According to DFT-r2SCAN, a neutral Pt-on-Ga antisite defect (PtGa) (5-fold site) in La2Pt4Ga3Si (space group P-4m2, no. 115) (30-atom cell) has a density of states within about 0.4 eV of the Fermi level of 0.525 states/eV per atom.
According to DFT-HSE06, a neutral W vacancy (site 1 of 2) in TiW3N4 (space group Imm2) (32-atom cell) has a density of states within about 0.4 eV of the Fermi level of 0.160 states/eV per atom.
According to r2SCAN+SOC, Zr4GaN2S (space group P-6m2, no. 187) has a density of states within about 0.4 eV of the Fermi level of 0.389 states/eV per atom.
According to DFT-HSE06, MgZr3N (space group Cmcm, no. 63) has a density of states within about 0.4 eV of the Fermi level of 0.459 states/eV per atom.
According to DFT-HSE06, an In-on-Hf substitution (InHf) (15-fold site) in Hf5Si3 (space group P6_3/mcm, no. 193) (1 in 20) has a density of states within about 0.4 eV of the Fermi level of 0.385 states/eV per atom.
At the HSEsol level, a vanadium-on-Zr substitution in AlB2-type zirconium diboride (space group P6/mmm, no. 191) (1 in 8) shows a density of states within about 0.4 eV of the Fermi level of 0.140 states/eV per atom.
According to DFT-r2SCAN, Ag2Al3 (space group R-3m, no. 166) has a density of states within about 0.4 eV of the Fermi level of 0.284 states/eV per atom.
At the DFT-HSE06 level, Y3Al2 (space group P4/mbm, no. 127) shows a density of states within about 0.4 eV of the Fermi level of 0.793 states/eV per atom.
At the rVV10 level, an As-on-Te substitution (AsTe) in Pt2Se3Te (space group P2/m, no. 10) (1 in 4) shows a density of states within about 0.4 eV of the Fermi level of 0.297 states/eV per atom.
According to DFT-r2SCAN, a Ni-on-Co substitution (NiCo) (site 2 of 4) in TaNbW2Co8 (space group P3m1, no. 156) (1 in 24) has a density of states within about 0.4 eV of the Fermi level of 1.397 states/eV per atom.
At the DFT-HSE06 level, a neutral Pt-on-Zn antisite (12-fold site) in Pt5Zn6 (space group Immm) (33-atom cell) shows a density of states within about 0.4 eV of the Fermi level of 0.222 states/eV per atom.
According to DFT-r2SCAN, a neutral Zn monovacancy (VZn) in BaCaZn2Ge2 (space group P-3m1, no. 164) (24-atom cell) has a density of states within about 0.4 eV of the Fermi level of 0.270 states/eV per atom.